| formula | method | result |
|---|---|---|
| a Σ17(410) grain boundary in Cu, second form | PET-MAD (a learned potential) | boundary energy 1.217 J/m²; excess volume 0.255 Å |
| Si hopping along Si⁰-Si²⁺-O at a Si(001)/SiO2 interface, model A (entry 7: Si-Si 2.40 Å, Si-O-Si 136°) | HSE06 (VASP, on a learned potential's structure, hybrid on mesh: True, mesh: 2) | formation energy relative to the atom in crystalline Si 3.31 eV |
| (11-21) GB in Ru | r2SCAN (our DFT code, on a learned potential's structure) | specific resistance 0.411 fΩ m² |
| B hopping along Si⁰-Si³⁺-S(for O) at a Si(110)/SiO2 interface, model A (entry 1: Si-Si 2.33 Å, Si-O-Si 125°) at -3.0% strain with charge +1 | HSE06 (VASP, on a learned potential's structure, mesh: 2) | energy change in the hop 0.02 eV |
| single Sb hop via Si⁰-Si²⁺-O (Si(001)/SiO2 interface, model B, entry #30, r(Si-Si) = 2.37 Å, θ(Si-O-Si) = 143°) | HSE06 (CP2K, on relaxed structures) | formation energy relative to the atom in crystalline Si 2.38 eV |
| O/Ni(111) system at an applied strain of +5% | the mean of r2SCAN and BEEF-vdW | O adsorption energy at 1/4 ML -2.58 eV; O adsorption energy from 1/4 to 1/2 ML -1.84 eV; O adsorption energy from 1/2 to 1 ML -0.49 eV; energy of swapping the top two layers under oxygen 0.00 eV/atom |
| oxygen on a monolayer of Ru on Re(0001), after 15 L of O2 at 400 K | BEEF-vdW (VASP) | adsorption energy of the last O atoms -1.82 eV; mean O adsorption energy -2.38 eV |
| P-doped a-Ti0.33(Si,Ge)0.67/Si0.5Ge0.5 contact stack (sample 3, dopant substituted for Ge at site 3 of the amorphous film, local environment of 4 Ti and 2 Si) | HSE06+SOC | segregation energy from the bulk -1.24 eV; shift of the electron barrier -0.125 eV |
| F hopping along O-Si⁴⁺-O in amorphous SiO2, model D (around 25: Si-O-Si 117° and 124°) with charge -1 | HSE06 (CP2K, on relaxed structures, mesh: 1) | migration barrier 1.60 eV |
| B hopping along Si⁰-Si²⁺-O at a Si(001)/SiO2 interface, model B (entry 34: Si-Si 2.34 Å, Si-O-Si 145°) | HSE06 | formation energy relative to the atom in crystalline Si 1.52 eV; energy change in the hop 0.470 eV; migration barrier 1.07 eV |
| oxygen on a monolayer of Ti on Pt on Pd(111) at +3% strain | RPA (VASP, free layers: 2, k points: 12, layers: 4) | O adsorption energy at 1/4 ML -6.26 eV |
| a Σ11(113) grain boundary in Cu with S in hole 2 and O for its tight atom, in a 2-fold cell | r2SCAN (our DFT code, on a learned potential's structure, coarse mesh) | segregation energy per defect -0.35 eV; boundary energy -0.17 J/m² |
| aluminum dopant at void site 1, surrounded by 2 Ti and 6 Si atoms, in an amorphous Ti0.50Si0.50 contact layer on silicon (wide sample 3) | r2SCAN (VASP, relaxed, k points: 3) | segregation energy from the bulk -0.57 eV; shift of the electron barrier 0.005 eV; volume added by the dopant 18.5 Å³ |
| surface oxygen on a monolayer Pd film on Ru(0001) after 30 × 10⁻⁶ Torr·s of O2 at 200 K | r2SCAN (VASP) | adsorption energy of the last O atoms -0.91 eV; mean O adsorption energy -0.91 eV |
| Ga for Ge in plane 4 (site 7, with 3 Ge and 1 Si as neighbours) at a contact of amorphous Ti0.50(Si,Ge)0.50 on Si0.5Ge0.5, wide sample 7 | r2SCAN | volume added by the dopant -0.845 Å³; energy left once the dopant is taken out 0.00064 eV; volume change left once the dopant is taken out, in size 0.33 Å³ |
| Ru (10-11) grain boundary with C at interstitial site 1 | r2SCAN (CP2K, on a learned potential's structure, f shell: True, mesh ang: 40, transmission mesh ang: 180) | specific resistance 0.623 fΩ m² |
| phosphorus interstitial at site 2 (1 Ni and 6 Si neighbours) in an amorphous Ni0.50Si0.50 contact layer on silicon (sample 3) | r2SCAN (VASP, relaxed, force limit: 0.045) | segregation energy from the bulk -0.24 eV; shift of the electron barrier -0.244 eV; volume added by the dopant 11.2 Å³ |
| Si(0)-Si(III)-O hop of P at a rough interface between (001)-oriented silicon and SiO2 (entry 2, 2.27 Å Si-Si bond, 124° Si-O-Si angle) | HSE06 (VASP, on relaxed structures, arrangements: 3, mesh: 4) | formation energy relative to the atom in crystalline Si 2.55 eV |
| Σ3(112) boundary in iridium containing an interstitial chlorine impurity at site 1 | r2SCAN (CP2K, on a learned potential's structure, mesh ang: 28, transmission mesh ang: 130) | specific resistance 0.938 fΩ m² |
| Ge migration along Si³⁺-O-Si⁴⁺ at the Si(001)/SiO2 interface (model A, across site 1, Si-O-Si angle 118°) | HSE06 | formation energy relative to the atom in crystalline Si 4.34 eV; energy change in the hop 0.430 eV; migration barrier 0.45 eV |
| O/Ir/Ir/Pd(111) at +0.6% strain | r2SCAN (VASP, free layers: 3, k points: 12, layers: 6) | O adsorption energy at 1/4 ML -1.90 eV |
| insertion of BCl into the H3Si–GeH3 bond | ωB97M-V (PySCF) | insertion barrier 57.26 kJ/mol |
| O/Os/Ru/Os(0001) at -1.3% strain | r2SCAN (VASP, four layers) | O adsorption energy at 1/4 ML -2.64 eV; upright O vibration at 1/4 ML 534 cm⁻¹ |
| As substituting for Ge in plane 1 at the interface of amorphous Ti0.33(Si,Ge)0.67 on Si0.5Ge0.5 (site 3, with 1 Ti, 2 Ge and 1 Si neighbors, sample 2) | HSE06+SOC | segregation energy from the bulk -1.16 eV; shift of the electron barrier -0.344 eV |